Computed values

When orthorhombic GeSi₂ in Imm2 is calculated with PBEsol, the average volume per atom is 20.8 Å^3/atom.

We ran PBEsol on trigonal SrMg₂Bi₂ in P3̄m1 and found that its hole effective mass (harmonic mean over directions) is 0.092 m₀.

When Ge in P43212 is calculated with AM05, the polycrystalline longitudinal elastic wave velocity v_l is 4.505 km s⁻¹, the transverse wave speed c_T in a polycrystalline solid is 2.806 km s⁻¹ and the elastic-constant Debye temperature T_D is 335.5 K. In experiments on Ge (Fd-3m), the longitudinal speed of sound is 5.18 km/s (293 K) and the transverse speed of sound is 3.26 km/s. In experiments on Ge (diamond, Fd-3m), the Debye temperature is 360 K (mean value).

When Ti2HfCN2 in I4/mmm is calculated with PET-MAD-S 1.6 (machine-learned potential), the lowest zone-center optical phonon frequency (negative if imaginary) is 162.1 1/cm.